Computed values

With ωB97M(2) with measured sublimation enthalpies and rev-vdW-DF2's formation energy of the solid, we obtain for the reaction 6 Al(CH3CH(CH2)CH3)3(g) + 1/2 [ScBr3]2(g) → Al3Sc(s) + 3 Al(CH3CH(CH2)CH3)2Br(g) + 12 CH3C(CH2)CH3(g) + 6 H2(g) (remark: the same calculation in ωB97M-V missed its lab check) a change in enthalpy on reaction, ΔH, at 298 K of 7.87 eV.
Calculations on the reaction IrCp(CO)2(g) + 4 AlH(CH3)2(g) → IrAl(s) + AlCp(g) + 2 Al(CH3)3(g) + 2 CO(g) + H2(g) + 2 CH4(g) with CCSD(T) with measured sublimation enthalpies and rev-vdW-DF2's formation energy of the solid yield a change in enthalpy on reaction, ΔH, at 298 K of -3.08 eV.
With ωB97M(2) with measured sublimation enthalpies, we obtain for the reaction IrH(PF3)4(g) + 1/4 HCHO(g) → Ir(s) + 4 PF3(g) + 1/4 CH4(g) + 1/4 H2O(g) (remark: the same calculation in ωB97M-V missed its lab check) a change in enthalpy on reaction, ΔH, at 298 K of 2.53 eV.
With ωB97M-V with measured sublimation enthalpies, we obtain for the deposition of Mo(s) from MoF$_{5}$(g) and 5/4 N$_{2}$H$_{4}$(g), releasing 5/4 N$_{2}$(g) and 5 HF(g) (remark: this method missed its lab check) a change in enthalpy on reaction, ΔH, at 298 K of -1.57 eV.
With ωB97M-V with measured sublimation enthalpies and rev-vdW-DF2's formation energy of the solid, we obtain for the reaction Co(EtCp)2(g) + 2 SiH3CH3(g) → CoSi2(s) + 2 cyclo[C(CHCH3)CHCHCHCH](g) + C2H4(g) + 5 H2(g) (remark: this method missed its lab check) a change in enthalpy on reaction, ΔH, at 298 K of 1.72 eV.
With ωB97M-V with measured sublimation enthalpies, we obtain for the reaction Ru(acac)2(CO)2(g) → Ru(s) + Hacac(g) + 3 CH2CO(g) + CO(g) (Hacac: acetylacetone (enol), acac: acetylacetonate) (remark: this method missed its lab check) a change in enthalpy on reaction, ΔH, at 298 K of 4.17 eV.
Calculations on the gas-to-solid reaction forming one TiSi$_{2}$(s) from TiCl$_{4}$(g) and 4 SiH$_{4}$(g), with 2 SiCl$_{2}$(g) and 8 H$_{2}$(g) as by-products with ωB97M-V with measured sublimation enthalpies and rev-vdW-DF2's formation energy of the solid (remark: this method missed its lab check) yield a change in enthalpy on reaction, ΔH, at 298 K of 1.37 eV.
With ωB97M-V with measured sublimation enthalpies and rev-vdW-DF2's formation energy of the solid, we obtain for the reaction Ru(chd)(CO)3(g) + SiCl4(g) + H2(g) → RuSi(s) + C6H6(g) + 3 CO(g) + 4 HCl(g) (chd: 1,3-cyclohexadiene) (remark: this method missed its lab check) a change in enthalpy on reaction, ΔH, at 298 K of 2.89 eV.
Calculations on the reaction 8 Al(CH3CH(CH2)CH3)3(g) + 1/2 [Ta(CH3O)5]2(g) → Al3Ta(s) + 5 Al(CH3CH(CH2)CH3)2(CH3O)(g) + 14 CH3C(CH2)CH3(g) + 7 H2(g) with ωB97M(2) with measured sublimation enthalpies and rev-vdW-DF2's formation energy of the solid (remark: the same calculation in ωB97M-V missed its lab check) yield a change in enthalpy on reaction, ΔH, at 298 K of 8.86 eV.
With ωB97M(2) with measured sublimation enthalpies, we obtain for the reaction Al(CH3)3(g) + 1/2 [NiCl2]2(g) → Ni(s) + Al(CH3)Cl2(g) + 2 CH3(g) (remark: the same calculation in ωB97M-V missed its lab check) a change in enthalpy on reaction, ΔH, at 298 K of 0.89 eV.
Calculations on the reaction NbBr$_{5}$(g) + 13/2 SiH$_{2}$I$_{2}$(g) → NbSi$_{2}$(s) + 5/4 SiBr$_{4}$(g) + 13/4 SiI$_{4}$(g) + 13/2 H$_{2}$(g) with ωB97M(2) with measured sublimation enthalpies and rev-vdW-DF2's formation energy of the solid (remark: the same calculation in ωB97M-V missed its lab check) yield a change in enthalpy on reaction, ΔH, at 298 K of -2.85 eV.
Calculations on the reaction Rh(EtCp)(chd)(g) + 13 O2(g) → Rh(s) + 13 CO2(g) + 17/2 H2(g) (chd: 1,3-cyclohexadiene) with ωB97M-V with measured sublimation enthalpies (remark: this method missed its lab check) yield a change in enthalpy on reaction, ΔH, at 298 K of -53.82 eV.
With ωB97M(2) with measured sublimation enthalpies and rev-vdW-DF2's formation energy of the solid, we obtain for the reaction MoBr4(g) + 8 SiH2I2(g) → MoSi2(s) + 4 SiI4(g) + 2 SiBr2(g) + 8 H2(g) (remark: the same calculation in ωB97M-V missed its lab check) a change in enthalpy on reaction, ΔH, at 298 K of -1.66 eV.
With ωB97M(2) with measured sublimation enthalpies and rev-vdW-DF2's formation energy of the solid, we obtain for the reaction 3 Mo(N(CH3)2)4(g) + 1/2 Si2Cl6(g) → Mo3Si(s) + 12 CH3NCH2(g) + 9/2 H2(g) + 3 HCl(g) (remark: the same calculation in ωB97M-V missed its lab check) a change in enthalpy on reaction, ΔH, at 298 K of 7.83 eV.
Calculations on the reaction Pt(CH3)3Cp(g) + SiH3CH3(g) → PtSi(s) + CpH(g) + 2 C2H4(g) + 3 H2(g) with ωB97M(2) with measured sublimation enthalpies and rev-vdW-DF2's formation energy of the solid (remark: the same calculation in ωB97M-V missed its lab check) yield a change in enthalpy on reaction, ΔH, at 298 K of -0.52 eV.
Calculations on the reaction 2 RuCl2(CO)3(g) + 13/3 SiH3N(CH3)2(g) → Ru2Si3(s) + 4/3 SiHCl3(g) + 13/3 CH3NCH2(g) + 6 CO(g) + 8 H2(g) with ωB97M-V with measured sublimation enthalpies and rev-vdW-DF2's formation energy of the solid (remark: this method missed its lab check) yield a change in enthalpy on reaction, ΔH, at 298 K of 0.63 eV.
With ωB97M-V with measured sublimation enthalpies and rev-vdW-DF2's formation energy of the solid, we obtain for the reaction 3/2 [RhCl(CO)2]2(g) + 11/2 SiH3N(CH3)2(g) → Rh3Si4(s) + 11/2 CH3NCH2(g) + 3/2 SiCl2(g) + 6 CO(g) + 11 H2(g) (remark: this method missed its lab check) a change in enthalpy on reaction, ΔH, at 298 K of 3.72 eV.
Calculations on the reaction Ni(tmeda)Cl2(g) + 8 SiH2Cl2(g) → NiSi2(s) + tmeda(g) + 6 SiHCl3(g) + 5 H2(g) (tmeda: tetramethylethylenediamine) with ωB97M-V with measured sublimation enthalpies and rev-vdW-DF2's formation energy of the solid (remark: this method missed its lab check) yield a change in enthalpy on reaction, ΔH, at 298 K of -2.04 eV.
With ωB97M-V with measured sublimation enthalpies, we obtain for the reaction 4 Al(C2H5)3(g) + TiCl4(g) → Ti(s) + 4 Al(C2H5)2Cl(g) + 4 C2H4(g) + 2 H2(g) (remark: this method missed its lab check) a change in enthalpy on reaction, ΔH, at 298 K of 2.03 eV.
Calculations on the reaction Ni(PF3)4(g) + 1/2 [AlCl3]2(g) + 3/2 H2(g) → NiAl(s) + 4 PF3(g) + 3 HCl(g) with ωB97M(2) with measured sublimation enthalpies and rev-vdW-DF2's formation energy of the solid (remark: the same calculation in ωB97M-V missed its lab check) yield a change in enthalpy on reaction, ΔH, at 298 K of 6.20 eV.
Calculations on the reaction Ti(N(CH3)2)2Cl2(g) + 11/6 [AlCl3]2(g) + 9/2 H2(g) → Al3Ti(s) + 2/3 AlCl3(g) + 2 CH3NCH2(g) + 11 HCl(g) with CCSD(T) with measured sublimation enthalpies and rev-vdW-DF2's formation energy of the solid yield a change in enthalpy on reaction, ΔH, at 298 K of 15.84 eV.
Calculations on the reaction 11 Al(C2H5)3(g) + 2 Ta(CH3)3Cl2(g) → Ta2Al(s) + 6 Al(C2H5)2(CH3)(g) + 4 Al(C2H5)2Cl(g) + 13/2 C2H4(g) + 13/2 C2H6(g) with ωB97M-V with measured sublimation enthalpies and rev-vdW-DF2's formation energy of the solid (remark: this method missed its lab check) yield a change in enthalpy on reaction, ΔH, at 298 K of -3.35 eV.
With ωB97M-V with measured sublimation enthalpies and rev-vdW-DF2's formation energy of the solid, we obtain for the reaction 8 Al(C2H5)3(g) + RuCl2(CO)3(g) → RuAl6(s) + 2 AlCl(g) + 12 C2H4(g) + 12 C2H6(g) + 3 CO(g) (remark: this method missed its lab check) a change in enthalpy on reaction, ΔH, at 298 K of 1.52 eV.